First-principles data

## Pd (palladium)
r2SCAN results
bulk modulus: 186 GPa
measured: bulk modulus = 190 GPa (298 K)

## ordered Mg$_{0.4}$Cd$_{0.2}$Zn$_{0.4}$O in Imm2
MACE-MPA-0 (machine-learned potential) results
bulk modulus: 110 GPa

## YScInN3 in P3m1
PBEsol results
bulk modulus: 185 GPa

## cubic GeTiO$_3$
r2SCAN results
bulk modulus: 200 GPa